## ScGaNb2O8 in P-1
PBEsol results
volume: 11.1 Å3/atom

## TiMn2Ga5 in I4/mmm
optB88-vdW results
total magnetic moment per atom: 0.64 Bohr magnetons per atom

## Zr3TeSeS4, isolated sheet
HSE06@PBE results
ionisation energy: 6.29 eV

## Ni2Ru7 in Immm
optPBE-vdW results
DOS near E_F (about ±0.2 eV): 1.187 states/eV per atom

## SrNb2Se6 in P-31m
SevenNet-l3i5+D3(BJ) (machine-learned potential) results
volume: 26.5 Å3/atom

## Cu3Al3SiSe8 in P-4
LC-ωPBE results
calculated bandgap: 7.68 eV

## strontium pyrotantalate in Cmc21, (001) in-plane biaxial strain of +3%
HSE06 results
calculated bandgap: 4.23 eV
experiment: unstrained Sr2Ta2O7 (Cmcm): band gap 4.5 eV

## bismuth niobate in Cmc21, (001) in-plane biaxial strain of -0.75%
PBEsol results
hole conductivity effective mass (directional harmonic mean): 1.499 m_e
E(ε) − E(0): 1.349 meV per atom
mean in-plane normal stress in the tension-positive convention: -1.793 GPa